Computed values

Ta<sub>2</sub>MoO<sub>8</sub> in Cmm2 / DFT-PBEsol / ΔE<sub>f</sub> -2.54 eV atom⁻¹
GdAlO3 in R-3c / DFT-PBEsol / unit cell dimension a 5.282 Å / c 12.69 Å / density ρ 7.543 g cm⁻³ / mean nearest-neighbor separation 1.969 Å [measured: GdAlO3 (perovskite, Pnma): density 7.44 g/cm³ (from unit-cell volume)]
Al<sub>4</sub>PNSb<sub>2</sub> in P-4m2 / DFT (LDA) / ΔE<sub>f</sub> -0.32 eV atom⁻¹
Pb<sub>5</sub>Sn<sub>3</sub>Se<sub>8</sub> in R-3m / DFT-r2SCAN / atomic volume 28.7 Å³/atom
Mg<sub>2</sub>HgZn<sub>5</sub>Se<sub>8</sub> in P3m1, -1.5% uniaxial strain parallel to [11-20] / DFT-r2SCAN / theoretical lowest direct band-gap energy E<sub>dir</sub> 0.992 eV
AuCd<sub>5</sub> in P-62m / PET-OMat-S (machine-learned potential) (remark: doubtful: it relaxed to a cell whose proportions differ from the given one's by over 8%) / elastic tensor component C<sub>11</sub> 91.95 GPa / elastic tensor component C<sub>12</sub> 45.16 GPa / elastic tensor component C<sub>13</sub> 38.27 GPa / elastic tensor component C<sub>33</sub> 48.38 GPa / elastic tensor component C<sub>44</sub> -35.84 GPa
AgCuGa<sub>2</sub>Se<sub>4</sub> in I-42m / DFT-PBEsol / ΔE<sub>f</sub> -0.41 eV atom⁻¹
Cu3Se2 in R32 / MACE-MPA-0 (machine-learned potential) / elastic tensor component C<sub>44</sub> 19.14 GPa / VRH Poisson's ratio 0.332 / speed of sound (longitudinal, polycrystalline) 3.564 km s⁻¹ / polycrystalline transverse sound velocity 1.788 km s⁻¹ / Debye temperature (elastic) 230.2 K
CaLaNb<sub>2</sub>O<sub>6</sub> in R32 / WC / DOS within ~0.2 eV of E<sub>F</sub> 0.483 states/eV per atom
HfZn2Si in P4/mmm / vdW-DF2 / ΔE<sub>f</sub> -0.11 eV atom⁻¹
CaIrGaSi in R3m / PET-OMAD-S (machine-learned potential) (remark: without LO-TO splitting) / highest optical phonon frequency at Γ 352 cm-1
ZnHg<sub>2</sub>S<sub>3</sub> in Cc / DFT (LDA) (remark: doubtful: it includes the strain energy of another functional's geometry) / ΔE<sub>f</sub> -0.59 eV atom⁻¹
Na<sub>2</sub>HgSiS<sub>3</sub>Se in Cm, keeping the Ag<sub>2</sub>HgSiS<sub>3</sub>Se lattice / DFT-HSE06 / min. optical phonon freq. at Γ (imag. as negative) 24.45 cm-1
Li<sub>2</sub>ZnSiS<sub>4</sub> in Pmn2<sub>1</sub> / HISS / theoretical band gap 4.68 eV [measured: Li2ZnSiS4 (orthorhombic): band gap 3.9 eV]
Sr<sub>2</sub>Ni<sub>3</sub>P<sub>4</sub> in P-4m2, keeping the Ca<sub>2</sub>Ni<sub>3</sub>P<sub>4</sub> lattice / DFT-PBEsol / ρ<sub>ab</sub> (phonon-limited, 300 K) 22.33 uOhm cm / phonon-limited electrical resistivity ρ<sub>c</sub> at 300 K 24.59 uOhm cm / λ 0.324 / electronic mean free path at T = 300 K 6.827 nm
NbMoSSe<sub>3</sub> in P3m1 / LAK (remark: doubtful: it includes the strain energy of another functional's geometry) / ΔE<sub>f</sub> -0.79 eV atom⁻¹
iodine trifluoride in Cmc2<sub>1</sub>, at 2 GPa / DFT (LDA) (remark: doubtful: it relaxed to a cell whose proportions differ from the given one's by over 8%; without LO-TO splitting) / highest optical phonon frequency at Γ 554 cm-1
Ba<sub>3</sub>STe<sub>2</sub> in P-3m1 / PET-OMat-S (machine-learned potential) / min. optical phonon freq. at Γ (imag. as negative) 51.32 cm-1
NiAs-type AuSn, +3% [1-100] uniaxial strain, lateral dimensions fixed / HISS / DOS within ~0.2 eV of E<sub>F</sub> 0.306 states/eV per atom / average band velocity magnitude at E<sub>F</sub> 12.00 10⁵ m/s / strain energy 5.953 meV atom⁻¹ / σ (uniaxial, tension positive) 2.815 GPa
Sc<sub>2</sub>InAlN<sub>4</sub> in C2/m / rVV10 (remark: doubtful: it includes the strain energy of another functional's geometry) / ΔE<sub>f</sub> -1.16 eV atom⁻¹
Ti<sub>2</sub>MoNbRu<sub>4</sub> in P4/mmm / HSEsol+SOC / theoretical band gap 0.00 eV
PdCuSi<sub>2</sub> in P4/mmm / DFT-HSE06 / theoretical band gap 0.00 eV
LiTiPtGa in F-43m / DFT-PBEsol / atomic volume 13.9 Å³/atom
YSc<sub>3</sub> in P6<sub>3</sub>/mmc / PET-OMat-S (machine-learned potential) / atomic volume 26.6 Å³/atom
Ca6SnO8 in Fm-3m, at 1.5 GPa / r²SCAN+D3(BJ) / atomic volume 14.1 Å³/atom
Ca<sub>2</sub>Pd<sub>3</sub>As in R-3m / DFT-PBEsol / bulk modulus 100 GPa
BaAg<sub>2</sub>SiS<sub>4</sub> in I-42m / PET-OMat-S+D3(BJ) (machine-learned potential) / ΔE<sub>f</sub> -1.00 eV atom⁻¹
Bi<sub>3</sub>SbTe<sub>4</sub>Br<sub>4</sub> in Cm / MACE-MPA-0+D3(BJ) (machine-learned potential) / ΔE<sub>f</sub> -0.59 eV atom⁻¹
PdCuSc<sub>2</sub> in Fm-3m, keeping the PdCuAl<sub>2</sub> lattice / rSCAN / DOS within ~0.2 eV of E<sub>F</sub> 0.601 states/eV per atom / average band velocity magnitude at E<sub>F</sub> 5.532 10⁵ m/s
Cd<sub>3</sub>Zn<sub>2</sub>Se<sub>4</sub>Te in Cm, at 2 GPa / DFT-HSE06 / atomic volume 26.7 Å³/atom
Mg<sub>2</sub>AgZn<sub>2</sub>Hg in C2/m, biaxial ε<sub>∥</sub> = +1.5%, (001) plane / DFT-r2SCAN (remark: without LO-TO splitting) / highest optical phonon frequency at Γ 240 cm-1
LiCd<sub>2</sub>AlO<sub>4</sub> in I-42m / DFT-r2SCAN / theoretical band gap 1.90 eV